Computed values

Task: estimate the PBE0-D3(BJ) result for the gas-phase reaction SnH3Ph → SnH2 + C6H6 (remark: not checked against measurements).
Answer: reaction entropy at 298 K and 1 bar 130 J/(mol K)

Task: estimate the RPBE on r2SCAN geometries result for Sn on Ru's site in RuTi (space group Pm-3m) (rich limits set by the pure elements or spontaneous vacancies, ignoring other compounds) (remark: not checked against measurements).
Answer: solution energy (Ru-rich, Sn from bulk Sn) 1.98 eV and solution energy (Ti-rich, Sn from bulk Sn) 0.50 eV

Q: What does BEEF-vdW on rev-vdW-DF2 geometries give for an ordered monolayer of the phosphonic acid C8H19O3P (R-PO(OH)2 → RPO3* + H2, R = octyl) on pristine Al(111) (remark: not checked against measurements; a thicker slab binds a little more weakly; a small difference, which magnifies errors; at one density or more, the molecules pull a cation off the surface, and may etch it)?
A: The reaction energy per added molecule (on going from 4.15 to 4.84 per nm², negative if favourable) is -8.0 eV.

Task: estimate the r²SCAN result for germanium incorporated on the silicon sublattice paired with titanium incorporated on the silicon sublattice in beta-Si3N4 (charge 0) (remark: such values missed their lab check).
Answer: initial-state Si 2p binding-energy shift from the perfect crystal (one atom 3.9 Å from the defect's centre, the higher in value of 2 sorts there) -0.06 eV, initial-state Si 2p binding-energy shift from the perfect crystal (one atom 4.2 Å from the defect's centre) -0.03 eV and initial-state N 1s binding-energy shift from the perfect crystal (one atom 4.4 Å from the defect's centre) 0.30 eV

Task: estimate the HSE result for tin incorporated on the indium sublattice paired with an oxygen self-interstitial in InGaZnO4 (space group P2/m) (with its cations ordered, on the In site with 6 O neighbours at a mean 2.19 Å, net spin 1 μB at charge 0 and 0 μB at charge -1) (remark: one charge is never the lowest (negative U); it has rearranged away from the named sites; the pair isn't bound at some charges; such energies were too low in their lab check).
Answer: vertical photoionization energy (electron release from charge -1) 2.00 eV and vertical emission energy if radiative (hole capture at charge -1) 1.02 eV

Task: estimate the r²SCAN result for an In atom (bonded to 6 O; 3.19 Å from the defect) at an O vacancy holding two H (charge +2; as one H on metal and a hydroxyl; the missing O was bonded to 1 In and 2 Ga; nearest metals Ga at 2.0 Å, Ga at 2.1 Å, In at 2.4 Å, In at 3.0 Å and Ga at 3.7 Å) in amorphous In-Ga oxide (In:Ga = 2:1) (remark: not checked against measurements; a learned potential made the glass; without the cell's charged background, about 0.2 eV higher per unit of positive charge; with the core hole its sign may differ).
Answer: initial-state In 1s binding-energy shift (relative to its element's mean in the defect-free film) 0.08 eV and initial-state In 1s binding-energy shift (relative to the same atom without the defect) 0.03 eV

Q: What does optB88-vdW//rev-vdW-DF2 give for Al(C2H5)(acac) adsorbed on Al/Cu-terminated θ-CuAl2(101) (acac: acetylacetonate) (remark: the same calculation in rev-vdW-DF2 missed its lab check)?
A: The formation energy (against Al(s), CH4(g), H2O(g) and H2(g)) is 3.02 eV.

Task: estimate the PW6B95-D3(BJ)//ωB97X-D3(BJ) result for the gas-phase ligand-exchange reaction TaH2F3 + SiH4 → TaH3F2 + SiH3F (remark: not checked against measurements).
Answer: reaction enthalpy at 298 K 47.3 kJ/mol

Q: What does r2SCAN+rVV10//rev-vdW-DF2 give for the reaction Rh(Cp)* → Rh(cyclo[CCHCHCHCH])* + H* on Al/Rh-terminated RhAl(110) precovered with 4.9 AlCl per nm² (1.01 nm² cell) (remark: this method puts whole depositions too far uphill; an adsorbed state may be short-lived)?
A: The reaction energy (each species adsorbed separately) is 0.75 eV.

Task: estimate the RPBE//rev-vdW-DF2 result for cyclo[C(CHC)CCCHCH] adsorbed on the Ru(10-15) surface bearing 8.9 O per nm² (1.35 nm² cell) (remark: the same calculation in rev-vdW-DF2 missed its lab check on clean surfaces; the layer rearranges into a higher form than its reference, and a lower one may exist; the search may have missed a lower arrangement of the layer).
Answer: formation energy (against CH4(g) and H2(g)) 11.18 eV and change in adsorption energy from the clean surface (positive if weaker) 1.98 eV

Q: What does HSE06 at r2SCAN's lattice give for phosphorus incorporated on the silicon sublattice paired with yttrium incorporated on the hafnium sublattice in hafnon (HfSiO4) (charge -2, C1 symmetry)?
A: The mean distance from P to 3 O neighbours (for the defect's P) is 1.569 Å.

Q: What does LDA on r2SCAN+rVV10 geometries give for a freestanding (001)-oriented monoclinic Hf0.5Zr0.5O2 (P21/c) thin film with a thickness of 6 cation layers (Hf and Zr in alternate planes, 2×1 cell, bare, doped with 2 Sc for Hf and 1 O vacancy per 53 Å² cell, dopants in the second cation layer at the face with the lower vacuum level before doping) (remark: the same calculation in r2SCAN+rVV10 missed its lab check)?
A: The segregation energy from the film's middle (negative if favorable) is -0.132 eV per Sc.

Task: estimate the r2SCAN+rVV10 result for a single Cl adatom on W(100) (remark: the slab's magnetism may be an artefact).
Answer: distance to the nearest W atom (at the easiest hop's saddle) 2.45 Å, height above the clean surface's outermost atom (at the easiest hop's saddle) 1.92 Å, Bader charge (at the easiest hop's saddle) -0.67 e and magnitude of its Hirshfeld spin moment (at the easiest hop's saddle) 0.00 μB

Q: What does RPBE//r2SCAN+rVV10 give for the reaction OH* + HCOOH → O2CH* + H2O (surface group's replacement) on hydroxylated anatase TiO2(001), with 4.7 terminal OH per nm² (1.28 nm² cell) (remark: not checked against measurements; a higher saddle may lie on the way; the saddle covers only a later part of the step)?
A: The activation barrier (from the adsorbed state) is 0.73 eV, the transition-state energy (relative to the separated reactants) is 0.40 eV and the overall barrier (largest rise from any state to a later one, desorption included) is 0.87 eV.

Task: estimate the rev-vdW-DF2 result for near-surface B diffusion into the Al-terminated Al3Ti(110) slab (1.4 B atoms/nm², from its most stable site up to 2.15 Å deep to that 2.15 to 5 Å deep) (remark: not checked against measurements).
Answer: overall barrier (without zero-point energy) 1.39 eV, zero-point correction to the barrier -0.03 eV and rate prefactor (300 °C) 8.7e+12 s⁻¹

Task: estimate the HSE06 on r2SCAN geometries result for an O atom (bonded to 3 In and 1 Ga; 3.84 Å from the defect) at interstitial H (charge -1; as H on metal; nearest metals In at 1.8 Å, Ga at 2.1 Å, In at 2.7 Å, In at 2.9 Å and In at 3.3 Å) in non-crystalline In-Ga oxide of metal composition In:Ga = 3:1 (remark: such values missed their lab check; a learned potential made the glass; usually not the lowest form at this charge).
Answer: quadrupole coupling C_Q of ¹⁷O 4.63 MHz

Task: estimate the DD-PBE0 on HSE06 geometries result for palladium incorporated on the silicon sublattice in zinc-blende SiGe (space group F-43m) (an ordered alloy, charge +1, spin 1/2, about C3v symmetry) (remark: sensitive to the k-mesh).
Answer: net spin on all the Ge atoms 0.53 electrons, net spin on all the Pd atoms 0.19 electrons and net spin on all the Si atoms 0.28 electrons

Q: What does RPBE give for Ru diffusion along the Σ7(321)[-111] STGB in fcc Rh (remark: the same calculation in r2SCAN missed its lab check; may depend on the cell's width)?
A: The migration barrier of the Ru interstitial or interstitialcy (along [1-45]) is 1.49 eV.

Q: What does RPBE//rev-vdW-DF2 give for Mo(CH2CHCH2)(CO)2* dissociation into Mo(CO)2* and CH2CHCH2* on Mo(111) (remark: the barrier may be far too high, as the path may not begin at the reactant's lowest pose)?
A: The activation barrier from the adsorbed reactant is 0.76 eV.

Task: estimate the r2SCAN+rVV10 result for a free-standing (110) film of 4 cation layers cut from α-PbO2-type (Pbcn) GeO2 (indexed on a 4.3 × 5.3 × 4.8 Å cell, with 2 H2O taken up on each face per 33 Å² cell) (remark: not checked against measurements).
Answer: energy relative to the bulk rutile (P42/mnm) phase and free H2O at 0 K 16.8 meV per cation and energy of the crystal that it was cut from relative to the bulk rutile (P42/mnm) phase 99.7 meV per cation

Q: What does PBEsol + Landauer transport give for Zn at the Σ9 (114)[1-10] symmetric tilt boundary in face-centred cubic Cu (substituting for Cu, 3.69 solute atoms per nm²) (remark: the same calculation in r2SCAN missed its lab check on pure metals' clean boundaries; a lower structure may exist; may not be converged)?
A: The specific resistance added to the clean boundary's is 0.012 fΩ m², the specific resistance is 0.130 fΩ m², the mean electron reflection probability is 12.8 % and the Landauer conductance per area is 0.9897 ×10¹⁵ S/m².

Q: What does rev-vdW-DF2 give for CO adsorbed on Si-terminated NiSi2(111) precovered with 15.6 Ni per nm² (1.15 nm² cell) (remark: this method missed its lab check on clean surfaces)?
A: The adsorption energy (negative if bound) is -1.65 eV and the change in adsorption energy from the clean surface (positive if weaker) is -1.39 eV.

Q: What does r²SCAN give for the nickel interstitial in baddeleyite-type HfO2 (net spin 1 μB at charge +1 and 0 μB at charge 0) (remark: a lower electronic state was found; such values missed their lab check)?
A: The relaxation energy (charge +1, from the geometry of charge 0) is 1.62 eV and the relaxation energy (charge 0, from the geometry of charge +1) is 1.82 eV.

Q: What does HSE06 ΔSCF on r2SCAN+rVV10 geometries give for an N atom (in C4H12N2Sb; bonded to 2 C and Sb; one of 2 alike) of the adsorbed product of the step O-H* + Sb(NMe2)3 → O-Sb(NMe2)2* + HNMe2 on hydroxylated α-cristobalite SiO2(101) (single silanols, 4.9 OH/nm²) (coverage 0.61 per nm²) (remark: its lab check passed, but had no case like this; the product may have lower forms; less sure, as electrons probably drifted into a level that the hole pulls down)?
A: The core-level N 1s binding energy (from the vacuum level of the adsorbate-free surface, calibrated to one measured line) is 403.91 eV.

Task: estimate the r2SCAN+rVV10 result for the etch step (*Si)2(*SiH)SiF + HF(g) + H2O(g) → (*Si)(*SiH)SiF2 + *SiH + H2O(g) (HF breaking the Si-Si back bond, with H2O as the proton's relay; doped with As; As in place of a subsurface Si, two bonds from the site) on Si(100)-(2×1):H with one H per dimer atom (1.18 nm² cell) (remark: this method missed its lab check on barriers; a lower path may exist; a state is metallic, and so sensitive to the k-mesh; for very heavy doping, and the dopant's effect is uncertain by about 0.1 eV).
Answer: activation barrier (from the adsorbed state) 1.28 eV, transition-state energy (relative to the separated reactants) 0.33 eV and reverse barrier (from the adsorbed products) 1.52 eV

Q: What does r2SCAN on HSE06 geometries give for C on Al's site next to Zn on Al's site in alpha-Al2O3 (space group R-3c) (charge -1, spin 1/2, about C1 symmetry, nucleus: Al with 6 O at 1.76 to 2.22 Å, 3.21 Å from the atom with the most spin)?
A: The quadrupole coupling eQVzz/h of ²⁷Al is 9.25 MHz and the net spin on the atom (in its Voronoi cell) is 0.007 electrons.

Task: estimate the r2SCAN+rVV10 result for wurtzite GaN with Mg on 16.7% of the cation sites and Zr on 16.7% of the cation sites ((0001) film at -2% biaxial strain, one quasi-random Ga32Mg8Zr8N48 cell, lowest unconstrained path found for polarization reversal in 48 formula units).
Answer: volume per cation site (at the transition state) 24.20 Å³, c/a ratio (at the transition state) 1.672 and theoretical band gap (at the transition state) 2.06 eV

Q: What does harmonic transition-state theory on rev-vdW-DF2 give for the reaction CH2* → CH* + H* on Si-terminated MnP-type RhSi(011) (axes b < a < c) precovered with 12.6 Si per nm² (1.58 nm² cell) (remark: this method missed its lab check on clean surfaces' barriers; the search may have missed a lower arrangement of the layer)?
A: The log10 of the forward rate constant in s⁻¹ (200 °C) is -0.5, the log10 of the forward rate constant in s⁻¹ (300 °C) is 1.9, the log10 of the forward rate constant in s⁻¹ (400 °C) is 3.6 and the log10 of the backward rate constant in s⁻¹ (300 °C, per site at unit coverages) is -2.4.

Task: estimate the r2SCAN molecular dynamics result for the recoil ejection of Zn from the surface of bare wz-ZnO(10-10) (kick 25° from the outward normal at a random open azimuth to the Zn atom, which has 3 Zn-O bonds to the surface and lies 0.34 Å below the highest atom, 1.34 nm² cell at 0 K) (remark: not checked against measurements; from the kinematics of one elastic head-on hit from behind, so not a sputtering threshold).
Answer: minimum He ion energy to give the threshold recoil 43.3 eV, minimum Ne ion energy to give the threshold recoil 13.1 eV, minimum Ar ion energy to give the threshold recoil 10.0 eV, minimum Kr ion energy to give the threshold recoil 9.56 eV, minimum Xe ion energy to give the threshold recoil 10.6 eV and minimum electron energy to give the threshold recoil 229 keV

Task: estimate the r²SCAN result for (001) cleavage with Ru replacing Mo atoms at the fracture plane in MoSi2 (space group I4/mmm) (C11b structure, 2.44 Ru per nm² or 1 per 4 primitive cells of the plane, neutral cell, cut between atomic planes 1.33 Å apart, with Si outermost on both sides) (remark: not checked against measurements).
Answer: change in the relaxed work of separation per Ru atom (its segregation energy from the crystal to the new surface, negative if it embrittles) -0.79 eV, relative change in the relaxed work of separation (from the pure crystal's) -6.2 % and relaxed work of separation (both faces together) 4.62 J/m²

Q: What does optB88-vdW//rev-vdW-DF2 give for SiH3Cl(ads) on TaSi2(10-12) (Si-term., 7.9 CH3O/nm² preadsorbed) (1.53 nm² cell) (remark: the same calculation in rev-vdW-DF2 missed its lab check on clean surfaces; the surface itself rearranges; an adsorbed state may be short-lived; it may split as it lands; the layer has a lower arrangement that the search missed; the search may have missed a lower arrangement of the layer; may include a further rebuilding of the surface)?
A: The adsorption energy (negative if bound) is -0.31 eV and the change in adsorption energy from the clean surface (positive if weaker) is 0.49 eV.

Task: estimate the ωB97M-V/SMD//B3LYP-D4 result for the aqueous cleavage of the Ti-N bond of TiF3-NH2 (a cluster model of the oxidised surface of a nitride of Ti) by HF2⁻ (3 further explicit waters, etchant at 1 mol/L, an alternative to the lowest path found, a path on which the metal first binds the new group) (remark: this method missed its lab check; the metal has fewer neighbors than in many solids, so may react far more easily than its film; the metal may hold too few waters; ωB97M-V's barriers on metals are below measured ones).
Answer: Gibbs energy barrier at 25 °C (largest rise from the reactants or any minimum reached first) 59.1 kJ/mol